Computed values

HSE06 hybrid DFT run on rocksalt lead monotelluride [Fm-3m], (001) surface, 12.9 Å film (remark: doubtful: the k-points may have missed a band edge, or a crossing of bands) finished: ionization energy = 4.89 eV [expt.: PbTe (Fm-3m): ionisation energy = 5 eV (photoemission threshold)]
r2SCAN meta-GGA run on cubic aluminium arsenide, (110) surface, 6.1 Å film finished: ionization energy = 5.60 eV [expt.: AlAs (F-43m): ionisation energy = 6 eV]
r2SCAN+D3(BJ) run on Ga2SeTe [P-3m1], two-dimensional crystal, 3 layers (remark: doubtful) finished: ionization energy = 5.06 eV
DFT (PBE) run on Ge2Si3Sn [P3m1], (11-20) surface, 4.0 Å film, hydrogen-capped finished: ionization energy = 4.98 eV
HSE06 hybrid DFT run on ScAlN2 [P3m1], (11-20) surface, 10.0 Å film finished: ionization energy = 4.95 eV
HSE06 hybrid DFT run on zinc(II) iodide, Br(I) defect in a sheet, 1 in 24 finished: ionization energy = 6.77 eV
HSE06 hybrid DFT run on γ-lithium aluminium oxide, (001) surface, 7.8 Å film finished: ionization energy = 7.48 eV
HSE06@PBE run on zinc-blende SiGe [F-43m], (110) surface, 15.7 Å film, hydrogen-capped finished: ionization energy = 4.72 eV
DFT-LDA run on Ga3SeTe2 [Cm], two-dimensional crystal, 1 layer finished: ionization energy = 5.20 eV
optB86b-vdW run on GeSb4SnTe8 [P2/m], two-dimensional crystal, 2 layers finished: ionization energy = 4.79 eV
PBE+D3(BJ) run on rutile tin(IV) oxide, (001) surface, 9.7 Å film finished: ionization energy = 6.25 eV [expt.: SnO2 (P42/mnm): ionisation energy = 8.6 eV]
DFT (PBE) run on boron nitride, C(N) defect in a sheet, 1 in 16 finished: ionization energy = 5.50 eV
rSCAN run on hafnium titanate [I-4m2], (100) surface, 7.8 Å film finished: ionization energy = 7.25 eV
PBE+D3(BJ) run on BiS3Sb [R3m], two-dimensional crystal, 2 layers (remark: doubtful) finished: ionization energy = 5.91 eV
DFT (PBE) run on ScTaO4 [Cmmm], (100) surface, 10.0 Å film finished: ionization energy = 6.28 eV
r2SCAN meta-GGA run on SrTaNO2 [Pmc21], (010) surface, 5.7 Å film finished: ionization energy = 3.79 eV
HSE06@PBE run on indium(II) sulfide, two-dimensional crystal finished: ionization energy = 6.22 eV
MS2 run on Ge3Si [R3m], (11-20) surface, 9.9 Å film, hydrogen-capped finished: ionization energy = 4.67 eV
DFT (PBE) run on GeSn [F-43m], (110) surface, 6.5 Å film, hydrogen-capped finished: ionization energy = 4.68 eV
HSE06 hybrid DFT run on MgZnSe2, (11-20) film, about 8 Å thick ({110} on the underlying cubic axes) finished: ionization energy = 6.62 eV
HSE06@PBE run on BaSrCl4 [P4/mmm], (101) surface, 8.2 Å film finished: ionization energy = 8.06 eV
revTPSS run on ScLuO3, (001) film, about 12 Å thick (on the ordered crystal's own axes), with Se for the outermost O finished: ionization energy = 4.94 eV
DFT (PBE) run on tiemannite (mercury(II) selenide), (110) surface, 4.4 Å film finished: ionization energy = 5.39 eV [expt.: HgSe (F-43m): ionisation energy = 5.8 eV (photoelectric threshold)]
HSE06@PBE run on InAl2PAs2 [Imm2], (100) surface, 6.1 Å film finished: ionization energy = 5.70 eV